Calculated properties

## Y3Sc3InN7 [R3m]
PET-OMat-S (machine-learned potential) results
lowest optical phonon at the zone centre (negative if imaginary): 65.39 cm⁻¹

## güggenite (MgCu2O3), ε_biax = -3% in the (001) plane
GGA-PBEsol results
longest distance from O to its first shell of neighbours: 2.221 Å
strain normal to the (001) plane: 3.515 %

## Zr3Si3N8 [P-6], lattice fixed to that of Ti3Si3N8
GGA-PBE results
mean distance to the nearest neighbour: 1.807 Å
mean distance from the Zr site to its 4 nearest neighbours: 2.047 Å

## NiAs-type MgTe [P6_3/mmc], ε_biax = -2% in the (10-10) plane
GGA-PBEsol results
static dielectric constant: 17.6
lab value: unstrained MgTe (β, wurtzite, P63mc): static permittivity = 6.1

## SiC [P3m1]
rev-vdW-DF2 results
lattice constant a: 2.798 Å
lattice constant c: 9.820 Å
density: 3.001 g/cm³
mean distance to the nearest neighbour: 1.795 Å
lab value: SiC (6H, P63mc): density = 3.22 g/cm³ (ceramic, commercial pressure-densified, proprietary additives)

## PbZrO2Se [P4mm], +1% biaxial strain in the (100) plane
DFT-LDA results
calculated band gap: 1.87 eV

## Cs2AgGaCl6 [Fm-3m]
SevenNet-0 (machine-learned potential) results
volume: 28.4 Å³ per atom

## HfNbC2 [P4/mmm]
DFT-LDA results
elastic Debye temperature: 665.3 K

## BiAsS3, sheet
HSE06@PBE results
calculated smallest direct gap: 2.104 eV

## SrAl2Si2 [P-3m1], at 2 GPa
AM05 results
volume: 21.5 Å³ per atom

## Ni2InSb [Fm-3m]
GGA-PBEsol results
elastic constant C44: 5.74 GPa
Poisson's ratio (Hill average): 0.465
longitudinal speed of sound in a polycrystal: 3.806 km/s
transverse speed of sound in a polycrystal: 0.972 km/s
elastic Debye temperature: 132.1 K

## TiMoN2 [P-3m1]
DFT-LDA results
mean Fermi velocity: 3.823 10⁵ m/s